formula, case, functional, remark, harmonic wavenumber of the guest with the glass held still (highest mode) [cm-1], harmonic wavenumber of the guest with the glass held still (2nd highest mode) [cm-1], harmonic wavenumber of the guest with the glass held still (3rd highest mode) [cm-1], harmonic wavenumber of the guest with the glass held still (4th highest mode) [cm-1], harmonic wavenumber of the guest with the glass held still (5th highest mode) [cm-1], harmonic wavenumber of the guest with the glass held still (6th highest mode) [cm-1]
Si27C18O45H54 model of organosilicate glass (SiCOH) with a methyl-to-silicon ratio of 2:3, "one CH4 molecule, static structure, most stable location in one simulation box, center-to-nearest-atom distance in undisturbed glass: 1.04 Å, shortest H···H contact: 2.46 Å", r2SCAN+rVV10, the glass is a bond-switching model, 3140, 3130, 3120, 3010, 1550, 1550